Calculated properties

- Ti6O7N3 (Cm, no. 8): r2SCAN meta-GGA shear elastic modulus 90 GPa, Young's modulus (Y) 236 GPa
- In2SnO5 (C2/c): HSE06 hybrid DFT net magnetization 0.0 Bohr magnetons per atom
- magnesium nickel oxide Mg5Ni2O8 (Immm, no. 71), element: O: r2SCAN+U surface V_O formation energy 2.43 eV
- tungsten technetium sulfide W18TcS35 (P3m1, no. 156): r2SCAN+rVV10 (remark: the magnetic order is undecided) net magnetization 0.1 Bohr magnetons per atom
- Ge2SiO6 (P42/mnm, no. 136): HSE06 hybrid DFT calculated minimum direct band gap 4.73 eV
- Sc2BAs3O12 (P63/m): r2SCAN meta-GGA bulk modulus 56 GPa
- hafnium titanium carbide Hf5TiC6 (C2/m, no. 12), (131) surface: r2SCAN meta-GGA (remark: on (131), N next to Hf, H to C and Hf) r2SCAN NH3* dissociation barrier 0.90 eV, E_TS(NH3 dissociation, r²SCAN) -0.04 eV
- Au3WSbTe3 (R3m): r2SCAN+rVV10 formation enthalpy 0.1 eV per atom
- mercury protactinium fluoride HgPaF7 (P21/m, no. 11): r2SCAN+rVV10 formation enthalpy -3.2 eV per atom
- OsAs2Se (Pnnm, no. 58): r2SCAN meta-GGA shear elastic modulus 90 GPa, Young's modulus (Y) 216 GPa
- lithium calcium titanium oxide Li2CaTiO4 (I-42m, no. 121): r2SCAN meta-GGA net magnetization 0.0 Bohr magnetons per atom
- vanadium manganese tin antimonide VMn5Sn10Sb2 (F222, no. 22), (010) surface: RPBE adsorption energy of atomic hydrogen at the GGA-RPBE level -0.17 eV